* TiTaN₂ [I4₁/amd, tetragonal], W diffusing interstitially, chemically ordered alloy: r²SCAN q_Bader(W) at the transition state 0.71 e, magnetic moment of W at the transition state 0.0 μ_B, defect relaxation volume in the saddle-point configuration 24.7 Å³, nearest tungsten-nitrogen distance at the transition state 1.95 Å, nearest tungsten-titanium distance at the transition state 2.15 Å, nearest tungsten-tantalum distance at the transition state 2.49 Å
* baddeleyite-type HfO₂, Fe_{Hf}, charge -1, spin 5/2, about C1 symmetry, nucleus: Hf with 7 O at 2.02 to 2.26 Å, 3.81 Å from the atom with the most spin: PBEsol on HSE06 geometries (remark: hardly checked against measurements for such a metal; the isotropic part lacks core polarization) isotropic component of the ¹⁷⁷Hf hyperfine tensor 5.77 MHz, dipolar ¹⁷⁷Hf hyperfine coupling constant T (A∥ = a_iso + 2T) 0.41 MHz
* amorphous indium gallium zinc oxide with an atomic ratio of In:Ga:Zn = 5:1:3, O atom (bonded to 3 In and 1 Zn; 3.43 Å from the defect) at an O vacancy (charge 0; the missing O was bonded to 3 In; nearest metals In at 2.0 Å, Zn at 2.2 Å, In at 2.4 Å, In at 2.5 Å and In at 2.9 Å): r²SCAN (remark: not checked against measurements; a learned potential made the glass; the structure isn't a minimum in HSE06; it may ionize in a larger cell; with the core hole its sign may differ) O 1s binding energy shift in the initial-state approximation, relative to the O mean in the pristine film 0.05 eV, change in the atom's initial-state O 1s binding energy on introducing the defect 0.08 eV
* the gas-phase reaction SF3 → SF2 + F: a collision-limit estimate on PBE0-D3(BJ) (remark: not checked against measurements) maximum possible log10 k∞ at 200 °C, k∞ in s⁻¹ -11.7, maximum possible log10 k∞ at 300 °C, k∞ in s⁻¹ -6.9, maximum possible log10 k∞ at 400 °C, k∞ in s⁻¹ -3.5
* amorphous Al₂O₃ surface with an OH density of 7.2 nm⁻², reaction O-H* + HfCl4 → O-HfCl3* + HCl at a full inhibitor layer of aniline (bound by aniline + OH* → C6H6N* + H2O; 4.5 per nm²), less one molecule per cell,, 1.11 nm² supercell, gas pressure 10 Pa: transition-state theory on ωB97M-V//r2SCAN+rVV10 (remark: not checked against measurements; a higher saddle may lie on the way; from a constrained structure, not a true saddle; one patch of a glass that a learned potential made; the slab has a lower form; with estimated vibrations) common logarithm of the net per-site reaction rate in s⁻¹ at 150 °C, competition from other reactions ignored 0.4, common logarithm of the net per-site reaction rate in s⁻¹ at 250 °C, competition from other reactions ignored 2.8, common logarithm of the net per-site reaction rate in s⁻¹ at 350 °C, competition from other reactions ignored 3.9
* gaseous HfCl(NMe2)3, name: chlorotris(dimethylamido)hafnium: ωB97M-V//ωB97X-D3(BJ) (remark: the ion is at best metastable) proportion of Hf 5d character in the extra electron's orbital in the optimised anion structure 61 %, proportion of Hf 6s character in the extra electron's orbital in the optimised anion structure 23 %, portion of the geometry-optimised anion's extra-electron orbital falling outside the shells occupied in the free atoms 5 %, root-mean-square radius of the excess electron's orbital at the optimized anion geometry 2.0 Å
* V_O–N complex near the a-SiO₂/a-InGaZnO₄ interface, model 2, z = 0.5 Å into amorphous InGaZnO₄, with z = 0 at interface 1: r²SCAN (remark: one site in one model; includes a wider rearrangement of the stack; not checked against measurements) dissociation energy for release of a free N atom, defect charge q = +1 in both initial and final states 2.95 eV, dissociation energy for release of a free N atom, defect charge q = 0 in both initial and final states 5.11 eV
* wet-etch step in which aqueous H₂PO₄⁻ breaks the Si-O bond of the SiO₂ cluster model Si(OSiH₃)₃-OH, associative attack at 1 molar etchant, with 3 more water molecules included explicitly: LC-ωPBE-D3(BJ)/SMD//B3LYP-D4 (remark: this method missed its lab check) ΔG‡ at 25 °C (maximum rise in G from the reactants or any prior minimum) 46.7 kJ mol⁻¹, log10 of the Eyring rate constant per bond (s⁻¹) at 25 °C and 1 M etchant 4.6
* AlMe2(OiPr) adsorbed on bare cubic TaN(100), distorted, not dissociated, surface concentration 0.65E14 cm-2: vdW-DF2 (remark: the thin slab distorts; the surface is metastable, as it has a lower form) d_min(O_ads-Ta_surf) 2.18 Å
* solid Cu2(C8H18Si2)2(C2O4) (C8H18Si2 has SMILES C[Si](C)(C)C#C[Si](C)(C)C, C2O4 has SMILES O=C([O-])C(=O)[O-]), molecular crystal, space group C2/c, 2 formula units per primitive cell: PBE0-D4//rev-vdW-DF2 (remark: the same calculation in rev-vdW-DF2 missed its lab check on differences between like compounds) static energy of sublimation ΔE_sub, phonons and molecular vibrations excluded 172.5 kJ mol⁻¹, approximate solid-to-gas enthalpy change at 298 K (static energy change − 2RT) 167.6 kJ mol⁻¹, D4 term of the sublimation energy excluding zero-point and thermal effects 202.1 kJ mol⁻¹
* SF6 adsorbed on Si(100)-(2×1), with one Cl on each dimer atom, coverage 0.85 per nm², intact: r2SCAN+rVV10 shortest nonbonded F···Cl distance between adsorbate F and surface Cl 3.25 Å, largest Δd(S-F) on adsorption 0.002 Å
* gaseous CH3C(CH3)C(CH3)CH3, 10 Pa in 100 Pa of N2: unimolecular rate theory on PBE0-D3(BJ) (remark: the same calculation in ωB97M-V missed its lab check on main-group rates; faster routes may be missing) decadic logarithm of the overall unimolecular decomposition rate by single-step reactions, in s⁻¹, at 100 °C -22.6, decadic logarithm of the overall unimolecular decomposition rate by single-step reactions, in s⁻¹, at 200 °C -15.1, decadic logarithm of the overall unimolecular decomposition rate by single-step reactions, in s⁻¹, at 300 °C -10.2, decadic logarithm of the overall unimolecular decomposition rate by single-step reactions, in s⁻¹, at 400 °C -6.7, T_dec (total one-step unimolecular decomposition rate = 0.01 s⁻¹) 605 °C
* amorphous In-Ga-Zn oxide (In:Ga:Zn = 3:1:2), O atom (bonded to 3 In and 1 Zn; 2.43 Å from the defect) at interstitial H (charge +1; as a hydroxyl; nearest metals In at 2.6 Å, In at 2.7 Å, In at 2.8 Å, Ga at 2.8 Å and In at 2.9 Å): LAK on r2SCAN geometries (remark: such values missed their lab check; a learned potential made the glass) ¹⁷O quadrupolar coupling constant C_Q -2.55 MHz
* HfAl₂O₅ (amorphous), one He atom, most favorable site in one cell, center to nearest glass atom 2.35 Å before insertion, shortest contact after insertion 2.44 Å for He–O: r2SCAN+rVV10 (remark: not checked against measurements; a learned potential made the glass) solution energy E_sol (gas-phase reference, negative = bound) 0.26 eV, zero-point correction to the dissolution energy 0.06 eV
* TiN(001)/a-HfO₂/TiN(001) stack with 5.2 extra O atoms per nm², O atom (bonded to 1 Al at 1.90 Å, 1 Ti at 1.92 Å and 1 Hf at 2.09 Å; bonded to the added Al; 1.5 Å into the amorphous HfO2 from the electrode's outer plane) at Al on N's site (0.7 Å outside the electrode's outer plane) in a stack: r2SCAN ΔSCF (remark: atoms' shifts narrowly missed their lab check; one small model of the interface; the stack has a lower, rebuilt form; includes a wider rearrangement of the stack; atoms move off their sites; the oxide's binding energies are probably too high) BE(O 1s) from the Fermi level after calibration against a single measured line 530.22 eV
* solid Ga2(C11H24Te2)Cl6 (C11H24Te2 has SMILES CC(C)(C)[Te]CCC[Te]C(C)(C)C), P1̄ molecular crystal with 2 formula units in the primitive unit cell: rev-vdW-DF2 mean bond length ⟨d(Ga–Cl)⟩ 2.199 Å, mean bond length ⟨d(Ga–Te)⟩ 2.662 Å, nearest Cl–H distance between neighboring molecules 2.74 Å, minimum intermolecular C–C distance 3.34 Å, minimum intermolecular H–H distance 2.21 Å, nearest Ga–Cl distance between neighboring molecules 4.02 Å